First-principles data

DFT-r2SCAN predicts that Pt2PuSi2 (P4/nmm) has a N(E_F) of 0.80 per eV per atom.

DFT-r2SCAN predicts that Sr2ScHfO6 (C2/m) has an average Bader volume of Sr of 16.7 Å³, an average Bader volume of Sc of 8.1 Å³, an average Bader volume of Hf of 9.7 Å³ and an average Bader volume of O of 14.3 Å³.

r²SCAN+rVV10 gives NdCeCs2S4 (P-3m1) a depth of the other spin channel's band edge below the valence band maximum of 2.01 eV and a spin splitting between the conduction band edges of 0.04 eV.

DFT-r2SCAN gives recoil-free γ-ray resonance absorption by iridium-193 in AlGa2IrSc3Ge2 (Amm2) an Ir isomer shift δ (vs. Ir metal) of 0.70 mm/s.

DFT-r2SCAN predicts that Pt8FeMn2 (C2/m) has a magnetic moment on the iron atom of 3.50 μ_B.

DFT-r2SCAN gives RuWNbTa (F-43m) a N(E_F) of 0.31 per eV per atom.

DFT-r2SCAN predicts that Mg9Ge5 (R-3) has a K/μ of 1.35, a P-wave velocity V_P of 5.75 km/s, a sound velocity v_T (shear mode) of 3.51 km/s, a Debye-averaged speed of sound of 3.88 km/s, a Debye temperature θ_D of 425 K and a lower limit of lattice thermal conductivity of 0.96 W m⁻¹ K⁻¹.

DFT-r2SCAN gives NiMo3 (Cmmm) a real part ε_1 of the complex permittivity for 633 nm light of -1.4 and an ε_2 at 633 nm of 34.